Simulation summary

## O vacancy in the interfacial region of orthorhombic Hf0.5Zr0.5O2(100) on amorphous SiO2, d = 0.3 Å from interface 2, in the o-Hf0.5Zr0.5O2 region
TASK results
remark: one site in one model; shallow levels aren't counted; the defect moves or rebonds away from this site; a charge that is stable in HSE06 wasn't tried in r2SCAN
stable charge state with the Fermi level at the VBM of orthorhombic Hf0.5Zr0.5O2: 2 e
thermodynamically stable charge state at EF = E_CBM of orthorhombic Hf0.5Zr0.5O2: -2 e